Relaxed structures from a DFT study of interstitial As at the perfect screw dislocation in Si (Fd-3m)

They can include metastable forms and reference structures, such as a clean host or a free molecule. Learned potentials proposed many of the starting structures, and made any amorphous part.

The defect in the dipole's cell (AsSi576, net moment 0.6 μB), relaxed in r2SCAN:
577
Lattice="20.3435 -18.8596 1.9249 19.8426 18.8596 -1.9245 0 0 15.3992" pbc="T T T"
Si 28.889 9.808 -0.959
Si 13.284 8.968 -0.696
Si 26.656 9.061 -0.74
Si 13.278 6.611 -0.629
Si 15.504 9.772 -0.554
Si 24.412 13.012 -0.58
Si 17.762 5.874 -0.464
Si 24.442 5.915 -0.536
Si 19.98 6.681 -0.454
Si 19.974 9.038 -0.497
Si 22.195 9.842 -0.54
Si 15.504 12.13 -0.522
Si 22.19 12.202 -0.488
Si 17.723 12.933 -0.447
Si 17.788 3.519 -0.323
Si 17.703 15.289 -0.315
Si 19.913 16.105 -0.293
Si 13.565 -0.455 0.046
Si 26.723 -0.368 0.043
Si 32.476 0.34 -0.024
Si 15.728 0.36 -0.031
Si 39.058 0.387 0.002
Si 19.849 18.458 -0.048
Si 5.597 0.443 0.08
Si 24.649 -3.497 0.394
Si 13.5 -2.814 0.36
Si 5.486 2.787 0.359
Si 34.528 3.475 0.396
Si 26.87 -2.69 0.547
Si 32.307 2.667 0.532
Si 11.316 -3.705 0.643
Si 7.717 3.511 0.609
Si 11.304 -6.025 0.718
Si 28.78 0.52 0.697
Si 7.709 5.885 0.704
Si 29.152 -6.669 0.846
Si 30.006 6.661 0.843
Si 29.145 -9.032 0.922
Si 30.016 9.021 0.919
Si 9.053 -6.691 1.042
Si 9.928 9.012 0.972
Si 9.925 6.65 1.052
Si 31.381 -5.942 1.202
Si 27.761 3.654 1.21
Si 27.758 5.982 1.162
Si 12.168 9.74 1.199
Si 25.543 9.854 1.226
Si 31.382 -3.584 1.294
Si 12.202 2.676 1.349
Si 14.41 5.84 1.34
Si 25.543 12.217 1.294
Si 6.764 -2.664 1.376
Si 16.631 6.642 1.436
Si 23.322 6.703 1.396
Si 16.628 8.998 1.385
Si 23.318 9.063 1.367
Si 18.848 9.803 1.428
Si 14.388 12.904 1.398
Si 4.546 -3.484 1.496
Si 33.599 -2.808 1.542
Si 25.571 2.786 1.533
Si 14.423 3.482 1.49
Si 21.102 5.903 1.477
Si 18.842 12.16 1.47
Si 21.059 12.967 1.46
Si 10.284 -0.551 1.603
Si 18.91 2.735 1.635
Si 21.121 3.546 1.61
Si 21.033 15.322 1.601
Si 33.559 -0.46 1.87
Si 23.331 -0.379 1.925
Si 2.196 0.418 1.904
Si 12.402 0.352 1.882
Si 18.972 0.383 1.9
Si 25.5 0.424 1.854
Si 35.757 0.358 1.936
Si 16.77 -0.434 1.952
Si 6.679 -0.339 2.026
Si 19.157 -16.121 2.18
Si 21.368 -15.304 2.202
Si 21.279 -3.538 2.21
Si 16.828 -2.787 2.185
Si 21.348 -12.949 2.334
Si 19.088 -6.7 2.34
Si 14.616 -3.592 2.289
Si 23.488 -2.722 2.256
Si 35.666 2.705 2.268
Si 4.361 3.576 2.285
Si 16.881 -12.219 2.375
Si 23.566 -12.145 2.409
Si 16.874 -9.861 2.425
Si 23.567 -9.786 2.442
Si 19.096 -9.057 2.383
Si 14.628 -5.948 2.42
Si 21.306 -5.893 2.351
Si 14.658 -13.023 2.467
Si 25.794 -6.621 2.515
Si 10.153 -2.775 2.511
Si 12.409 -9.097 2.621
Si 25.787 -8.978 2.58
Si 12.413 -6.748 2.629
Si 28.043 -3.481 2.583
Si 31.144 3.494 2.569
Si 28.031 -5.852 2.707
Si 8.813 2.867 2.655
Si 31.144 5.856 2.7
Si 8.711 0.562 2.932
Si 28.89 9.829 2.897
Si 7.934 -5.868 3.032
Si 11.059 5.845 3.043
Si 32.523 -6.775 3.119
Si 28.726 0.619 3.072
Si 28.883 2.933 3.118
Si 26.649 6.734 3.132
Si 26.654 9.085 3.131
Si 7.945 -3.498 3.153
Si 30.258 -2.768 3.203
Si 11.06 3.48 3.184
Si 13.288 6.618 3.231
Si 13.288 8.973 3.164
Si 24.433 5.932 3.321
Si 15.51 9.771 3.298
Si 22.192 9.837 3.307
Si 15.509 12.127 3.329
Si 24.409 13.001 3.259
Si 24.443 3.575 3.445
Si 17.755 5.868 3.385
Si 19.975 6.675 3.393
Si 19.971 9.032 3.351
Si 22.188 12.196 3.359
Si 17.726 12.934 3.405
Si 34.724 -3.599 3.454
Si 3.398 -2.717 3.478
Si 15.562 2.697 3.474
Si 17.778 3.511 3.525
Si 17.707 15.29 3.539
Si 36.935 -2.789 3.556
Si 22.232 2.771 3.558
Si 19.916 16.106 3.562
Si 3.246 -0.376 3.817
Si 36.909 -0.436 3.805
Si 26.692 -0.334 3.792
Si 15.6 0.355 3.831
Si 22.257 0.419 3.823
Si 39.105 0.385 3.846
Si 19.858 18.457 3.833
Si 13.376 -0.46 3.931
Si 20.078 -0.403 3.852
Si 5.409 0.438 3.895
Si 32.515 0.366 3.867
Si 22.494 -16.091 4.101
Si 18.037 -15.343 4.141
Si 17.947 -3.571 4.126
Si 20.155 -2.755 4.104
Si 24.634 -3.485 4.244
Si 13.488 -2.805 4.209
Si 30.406 -0.559 4.162
Si 5.473 2.797 4.21
Si 18.009 -12.986 4.279
Si 24.687 -12.929 4.336
Si 20.228 -12.178 4.269
Si 20.221 -9.821 4.31
Si 15.753 -6.727 4.333
Si 22.437 -6.656 4.301
Si 17.97 -5.926 4.258
Si 34.527 3.489 4.251
Si 13.535 -12.241 4.437
Si 15.755 -9.085 4.366
Si 22.443 -9.016 4.353
Si 24.659 -5.848 4.397
Si 26.853 -2.667 4.371
Si 32.305 2.689 4.39
Si 26.91 -12.147 4.508
Si 13.536 -9.888 4.502
Si 26.911 -9.792 4.52
Si 11.257 -3.528 4.458
Si 7.658 3.686 4.495
Si 11.265 -5.903 4.554
Si 7.67 6.005 4.569
Si 29.15 -6.685 4.691
Si 30.012 6.664 4.691
Si 29.141 -9.043 4.766
Si 9.931 9.023 4.82
Si 30.017 9.024 4.765
Si 9.049 -6.668 4.9
Si 9.922 6.665 4.896
Si 31.404 -6.025 5.014
Si 27.773 5.955 5.029
Si 31.411 -3.702 5.076
Si 27.767 3.609 5.107
Si 12.167 9.757 5.058
Si 25.528 9.878 5.082
Si 6.773 -2.695 5.197
Si 12.213 2.647 5.229
Si 14.41 5.827 5.197
Si 16.629 8.996 5.238
Si 23.311 9.069 5.22
Si 25.529 12.23 5.151
Si 14.391 12.905 5.245
Si 4.552 -3.502 5.335
Si 14.433 3.465 5.35
Si 21.094 5.908 5.329
Si 16.632 6.637 5.291
Si 23.312 6.711 5.251
Si 18.851 9.802 5.279
Si 18.847 12.16 5.321
Si 21.066 12.97 5.311
Si 33.599 -2.812 5.377
Si 25.559 2.802 5.378
Si 8.69 0.533 5.453
Si 18.903 2.737 5.485
Si 21.113 3.552 5.464
Si 21.044 15.328 5.451
Si 33.664 -0.451 5.705
Si 6.571 -0.371 5.731
Si 18.961 0.385 5.735
Si 25.58 0.45 5.682
Si 16.773 -0.434 5.759
Si 23.387 -0.369 5.763
Si 2.213 0.417 5.806
Si 35.834 0.359 5.772
Si 12.298 0.322 5.879
Si 19.17 -16.124 6.029
Si 21.38 -15.312 6.05
Si 16.822 -2.785 6.028
Si 14.613 -3.594 6.136
Si 21.281 -3.53 6.063
Si 23.491 -2.713 6.112
Si 35.677 2.701 6.108
Si 4.36 3.576 6.141
Si 21.354 -12.956 6.183
Si 16.883 -12.211 6.227
Si 19.098 -9.051 6.236
Si 19.09 -6.694 6.193
Si 21.308 -5.886 6.203
Si 14.662 -13.013 6.325
Si 23.573 -12.153 6.26
Si 16.877 -9.854 6.278
Si 23.566 -9.796 6.291
Si 14.63 -5.948 6.263
Si 12.406 -9.086 6.445
Si 25.791 -9.014 6.423
Si 12.407 -6.73 6.433
Si 25.785 -6.652 6.358
Si 28.004 -3.508 6.405
Si 8.821 2.756 6.363
Si 31.125 3.486 6.425
Si 28.011 -5.873 6.547
Si 10.163 -2.883 6.504
Si 30.381 -0.598 6.632
Si 31.134 5.855 6.552
Si 28.888 9.821 6.745
Si 10.265 -0.578 6.782
Si 7.917 -5.862 6.892
Si 30.254 -2.903 6.921
Si 11.042 5.846 6.886
Si 32.519 -6.756 6.984
Si 7.916 -3.497 7.032
Si 28.885 2.827 6.996
Si 11.029 3.478 7.006
Si 26.638 6.756 6.965
Si 13.284 8.967 7.013
Si 26.648 9.097 6.97
Si 13.279 6.611 7.077
Si 15.505 9.771 7.148
Si 24.412 13.011 7.124
Si 17.764 5.875 7.24
Si 24.43 5.938 7.168
Si 19.974 9.039 7.206
Si 22.195 9.844 7.163
Si 15.505 12.129 7.18
Si 22.19 12.203 7.215
Si 34.722 -3.6 7.294
Si 3.417 -2.719 7.323
Si 15.581 2.703 7.335
Si 24.446 3.583 7.304
Si 19.981 6.682 7.25
Si 17.723 12.932 7.254
Si 36.931 -2.788 7.405
Si 22.235 2.772 7.405
Si 17.79 3.52 7.383
Si 17.703 15.288 7.387
Si 19.913 16.105 7.408
Si 32.396 0.313 7.583
Si 3.377 -0.375 7.684
Si 20.066 -0.4 7.696
Si 26.597 -0.369 7.671
Si 36.903 -0.436 7.67
Si 15.732 0.362 7.676
Si 22.265 0.419 7.658
Si 39.083 0.387 7.702
Si 28.706 0.585 7.725
Si 19.851 18.457 7.661
Si 13.568 -0.453 7.75
Si 5.6 0.442 7.782
Si 22.493 -16.089 7.963
Si 18.043 -15.339 7.985
Si 17.941 -3.563 7.975
Si 20.151 -2.751 7.954
Si 18.013 -12.985 8.126
Si 20.231 -12.178 8.115
Si 22.437 -6.66 8.149
Si 17.965 -5.92 8.109
Si 24.635 -3.498 8.091
Si 13.502 -2.812 8.062
Si 5.487 2.788 8.06
Si 34.518 3.465 8.086
Si 24.69 -12.927 8.197
Si 20.223 -9.822 8.158
Si 15.751 -9.082 8.217
Si 22.443 -9.018 8.201
Si 15.746 -6.724 8.185
Si 24.657 -5.858 8.242
Si 26.851 -2.689 8.226
Si 32.296 2.642 8.21
Si 13.524 -12.229 8.287
Si 13.523 -9.864 8.349
Si 11.318 -3.701 8.344
Si 7.717 3.512 8.309
Si 26.905 -12.128 8.406
Si 26.908 -9.778 8.397
Si 11.306 -6.02 8.419
Si 7.71 5.887 8.405
Si 29.148 -6.676 8.537
Si 30.014 6.67 8.546
Si 29.144 -9.038 8.618
Si 30.02 9.028 8.619
Si 9.053 -6.682 8.743
Si 9.926 9.019 8.672
Si 9.925 6.654 8.751
Si 31.381 -5.953 8.859
Si 31.386 -3.602 8.917
Si 27.76 3.691 8.928
Si 27.76 6.009 8.86
Si 12.161 9.765 8.897
Si 25.541 9.86 8.943
Si 14.409 5.843 9.045
Si 25.543 12.222 9.003
Si 6.765 -2.664 9.078
Si 12.202 2.678 9.05
Si 16.631 6.644 9.139
Si 23.32 6.71 9.108
Si 16.626 9.001 9.089
Si 23.316 9.068 9.073
Si 18.847 9.805 9.131
Si 14.382 12.913 9.094
Si 4.546 -3.485 9.2
Si 33.597 -2.815 9.214
Si 25.575 2.794 9.221
Si 14.423 3.484 9.194
Si 21.102 5.905 9.183
Si 18.84 12.161 9.174
Si 21.057 12.967 9.163
Si 10.284 -0.55 9.304
Si 18.916 2.736 9.341
Si 21.128 3.548 9.322
Si 21.03 15.322 9.304
Si 33.54 -0.466 9.494
Si 23.355 -0.368 9.624
Si 2.198 0.417 9.609
Si 12.402 0.354 9.584
Si 18.98 0.385 9.617
Si 25.532 0.438 9.576
Si 35.745 0.355 9.592
Si 16.777 -0.432 9.661
Si 6.679 -0.338 9.729
Si 19.163 -16.121 9.88
Si 21.372 -15.304 9.902
Si 21.283 -3.533 9.91
Si 16.83 -2.786 9.889
Si 21.349 -12.948 10.035
Si 19.091 -6.698 10.04
Si 14.618 -3.59 9.992
Si 23.492 -2.712 9.958
Si 35.658 2.698 9.958
Si 4.361 3.578 9.986
Si 16.878 -12.222 10.074
Si 23.566 -12.145 10.11
Si 16.874 -9.862 10.125
Si 23.566 -9.787 10.142
Si 19.096 -9.056 10.083
Si 14.63 -5.945 10.122
Si 21.31 -5.889 10.052
Si 28.814 0.573 10.101
Si 14.654 -13.029 10.163
Si 25.789 -6.626 10.211
Si 10.154 -2.773 10.213
Si 31.151 3.475 10.246
Si 12.412 -9.092 10.323
Si 25.784 -8.981 10.278
Si 12.416 -6.743 10.33
Si 28.025 -3.497 10.263
Si 28.024 -5.864 10.398
Si 8.812 2.869 10.355
Si 31.148 5.84 10.396
Si 8.711 0.563 10.633
Si 28.893 9.822 10.601
Si 7.934 -5.866 10.736
Si 28.921 2.816 10.742
Si 11.058 5.851 10.743
Si 32.507 -6.741 10.817
Si 30.263 -2.85 10.808
Si 26.662 9.071 10.84
Si 7.946 -3.497 10.855
Si 11.059 3.484 10.884
Si 13.283 6.632 10.93
Si 26.665 6.712 10.852
Si 13.279 8.993 10.864
Si 24.443 5.927 11.023
Si 15.504 9.78 10.998
Si 22.191 9.838 11.012
Si 15.499 12.138 11.03
Si 24.407 13.002 10.965
Si 34.71 -3.591 11.146
Si 17.756 5.868 11.087
Si 19.975 6.676 11.097
Si 19.97 9.033 11.053
Si 22.187 12.196 11.062
Si 17.718 12.94 11.105
Si 3.396 -2.717 11.181
Si 30.435 -0.561 11.238
Si 15.563 2.696 11.174
Si 17.779 3.511 11.227
Si 24.471 3.571 11.155
Si 17.694 15.297 11.238
Si 36.923 -2.786 11.251
Si 22.257 2.767 11.263
Si 19.906 16.108 11.262
Si 26.907 -0.312 11.429
Si 3.244 -0.376 11.522
Si 36.869 -0.433 11.495
Si 15.6 0.354 11.534
Si 22.306 0.416 11.542
Si 32.522 0.363 11.5
Si 39.078 0.383 11.543
Si 19.838 18.459 11.531
Si 13.376 -0.46 11.632
Si 20.112 -0.4 11.562
Si 5.408 0.438 11.598
Si 22.495 -16.091 11.803
Si 18.03 -15.346 11.837
Si 17.954 -3.569 11.827
Si 20.166 -2.753 11.808
Si 24.666 -3.463 11.934
Si 13.488 -2.805 11.91
Si 5.473 2.798 11.911
Si 34.511 3.477 11.945
Si 18.007 -12.988 11.978
Si 24.689 -12.927 12.037
Si 20.227 -12.177 11.969
Si 20.223 -9.818 12.01
Si 15.755 -6.728 12.033
Si 22.448 -6.647 12.001
Si 17.973 -5.925 11.959
Si 13.534 -12.247 12.134
Si 15.755 -9.086 12.066
Si 22.446 -9.01 12.053
Si 24.672 -5.833 12.096
Si 26.894 -2.64 12.067
Si 32.286 2.672 12.083
Si 26.911 -12.143 12.208
Si 13.537 -9.893 12.2
Si 26.913 -9.787 12.22
Si 11.257 -3.529 12.159
Si 7.658 3.688 12.195
Si 11.265 -5.904 12.255
Si 7.67 6.008 12.269
Si 29.147 -6.672 12.393
Si 30.016 6.634 12.393
Si 29.142 -9.033 12.466
Si 9.93 9.031 12.521
Si 30.018 9.001 12.464
Si 9.05 -6.672 12.602
Si 9.922 6.672 12.595
Si 31.39 -5.972 12.716
Si 27.802 5.853 12.719
Si 31.39 -3.634 12.779
Si 27.844 3.467 12.827
Si 12.159 9.783 12.759
Si 25.532 9.868 12.784
Si 6.772 -2.695 12.898
Si 12.211 2.647 12.926
Si 14.408 5.829 12.891
Si 16.626 8.999 12.935
Si 23.314 9.062 12.92
Si 25.531 12.223 12.851
Si 14.382 12.917 12.95
Si 4.551 -3.5 13.038
Si 14.43 3.467 13.046
Si 21.099 5.904 13.028
Si 16.629 6.639 12.988
Si 23.318 6.703 12.953
Si 18.848 9.805 12.978
Si 18.843 12.163 13.019
Si 21.063 12.972 13.01
Si 33.59 -2.806 13.076
As 29.254 0.18 13.097
Si 25.602 2.771 13.077
Si 21.04 15.329 13.148
Si 8.689 0.533 13.153
Si 18.91 2.735 13.183
Si 21.122 3.548 13.162
Si 33.593 -0.454 13.401
Si 6.572 -0.37 13.432
Si 18.969 0.382 13.431
Si 25.731 0.424 13.361
Si 16.779 -0.437 13.457
Si 23.487 -0.362 13.473
Si 2.199 0.417 13.505
Si 35.78 0.354 13.468
Si 12.295 0.322 13.577
Si 19.162 -16.124 13.726
Si 21.374 -15.313 13.748
Si 16.824 -2.788 13.727
Si 14.613 -3.597 13.835
Si 21.3 -3.525 13.762
Si 23.518 -2.709 13.809
Si 35.664 2.699 13.806
Si 4.357 3.577 13.841
Si 21.353 -12.956 13.882
Si 16.877 -12.216 13.927
Si 19.098 -9.051 13.936
Si 19.096 -6.693 13.893
Si 21.316 -5.883 13.903
Si 14.656 -13.024 14.024
Si 23.572 -12.151 13.959
Si 16.876 -9.858 13.977
Si 23.568 -9.793 13.991
Si 14.629 -5.953 13.962
Si 12.404 -9.097 14.145
Si 25.794 -9.007 14.123
Si 12.406 -6.739 14.132
Si 25.793 -6.643 14.06
Si 28.014 -3.487 14.111
Si 8.821 2.756 14.062
Si 31.114 3.437 14.131
Si 10.162 -2.885 14.203
Si 28.018 -5.856 14.253
Si 31.124 5.816 14.261
Si 10.263 -0.579 14.481
Si 7.917 -5.865 14.592
Si 11.041 5.846 14.584
Si 26.658 6.709 14.646
Si 32.502 -6.719 14.692
Si 7.915 -3.499 14.732
Si 30.259 -2.909 14.687
Si 11.028 3.478 14.705
Si 28.939 2.615 14.761
Si 34.708 -3.588 15.002
Si 3.413 -2.716 15.022
Si 30.395 -0.624 14.961
Si 15.579 2.702 15.029
Si 24.461 3.556 14.994
Si 36.92 -2.783 15.109
Si 22.244 2.764 15.101
Si 22.287 0.41 15.338
Si 3.373 -0.373 15.379
Si 20.08 -0.403 15.387
Si 36.866 -0.432 15.372
Si 20.157 -2.754 15.649
Si 22.489 -16.088 15.662
Si 18.033 -15.344 15.684
Si 17.944 -3.566 15.672
Si 18.009 -12.987 15.825
Si 20.228 -12.18 15.814
Si 17.964 -5.924 15.807
Si 24.69 -12.926 15.896
Si 20.223 -9.823 15.858
Si 15.746 -9.089 15.917
Si 22.444 -9.018 15.9
Si 15.744 -6.729 15.884
Si 22.441 -6.66 15.85
Si 24.662 -5.856 15.944
Si 13.513 -12.248 15.989
Si 13.518 -9.879 16.049
Si 26.904 -12.126 16.106
Si 26.91 -9.774 16.097
